First-principles data

- amorphous HfO2 with 6.7 OH per nm², reaction O-H* + Hf(MeCp)2Me(OMe) → O-Hf(MeCp)2Me* + MeOH (Hf(MeCp)2Me(OMe) = methoxo(methyl)bis(methylcyclopentadienyl)hafnium) at a full inhibitor layer of butanethiol (bound by BuSH + OH* → C4H9S* + H2O; 3.3 per nm²), 1.19 nm² cell, gas at 10 Pa: transition-state theory on r²SCAN+rVV10 (remark: not checked against measurements; a surface atom is drawn up, over an unknown barrier; an unconfirmed saddle; one patch of a glass that a learned potential made; other bonds change too; the separated products may be too high; with estimated vibrations) log10 of the net rate per site in s⁻¹ at 150 °C, for this reaction in the absence of competing ones -13.4, log10 of the net rate per site in s⁻¹ at 250 °C, for this reaction in the absence of competing ones -11.8, log10 of the net rate per site in s⁻¹ at 350 °C, for this reaction in the absence of competing ones -10.6
- amorphous Al2O3 with 7.2 OH per 100 Å² of surface, reaction C4H4N* + H2 → pyrrole + H* at a full inhibitor layer of pyrrole (bound by pyrrole + OH* → C4H4N* + H2O; 2.7 per nm²), 1.11 nm² slab cell, gas phase at 10 Pa: transition-state theory on HSE06-D3(BJ)//r²SCAN+rVV10 (remark: r2SCAN+rVV10 missed its lab check on layers' densities and losses; a higher saddle may lie on the way; one patch of a glass that a learned potential made; the slab has a lower form) log10 of the net rate per site in s⁻¹ at 150 °C, for this reaction in the absence of competing ones -17.0, log10 of the net rate per site in s⁻¹ at 250 °C, for this reaction in the absence of competing ones -13.3, log10 of the net rate per site in s⁻¹ at 350 °C, for this reaction in the absence of competing ones -10.8, log10 of the net rate per site in s⁻¹ at 450 °C, for this reaction in the absence of competing ones -9.0
- amorphous SiO2 with 4.1 OH per 100 Å² of surface, reaction O-H* + AlMe3 → O-AlMe2* + CH4 (AlMe3 = trimethylaluminium) at a full inhibitor layer of bis(dimethylamino)dimethylsilane (bound by SiMe2(NMe2)2 + H* → SiC4H12N* + C2H7N; 2.1 per nm²), less one molecule per cell,, 1.45 nm² slab cell, gas phase at 10 Pa: transition-state theory on HSE06-D3(BJ)//r²SCAN+rVV10 (remark: not checked against measurements; one patch of a glass that a learned potential made; the reference layer relaxed to a lower form; the slab has a lower form; with estimated vibrations) log10 of the net rate per site in s⁻¹ at 150 °C, for this reaction in the absence of competing ones 4.0, log10 of the net rate per site in s⁻¹ at 250 °C, for this reaction in the absence of competing ones 3.5, log10 of the net rate per site in s⁻¹ at 350 °C, for this reaction in the absence of competing ones 2.9
- amorphous Si3N4 film surface with NH2 and NH site densities of 4.3 and 4.3 nm⁻², respectively, reaction C2H5S2* + H* → ethanedithiol at a full inhibitor layer of 1,2-ethanedithiol (bound by ethanedithiol + NH2* → C2H5S2* + NH3; 3.4 per nm²), cell footprint 1.16 nm²: transition-state theory on rev-vdW-DF2//r²SCAN+rVV10 (remark: r2SCAN+rVV10 missed its lab check on layers' densities and losses; a lower path may exist; its edge-sharing tetrahedra may be unusually reactive; one patch of a glass that a learned potential made; the adsorbed product is no minimum; the products lie above the transition state; the reference surface relaxed to a lower form; the slab has a lower form; with estimated vibrations) log10 of the net rate per site in s⁻¹ at 150 °C, for this reaction in the absence of competing ones -20.5, log10 of the net rate per site in s⁻¹ at 250 °C, for this reaction in the absence of competing ones -13.3, log10 of the net rate per site in s⁻¹ at 350 °C, for this reaction in the absence of competing ones -8.4, log10 of the net rate per site in s⁻¹ at 450 °C, for this reaction in the absence of competing ones -4.9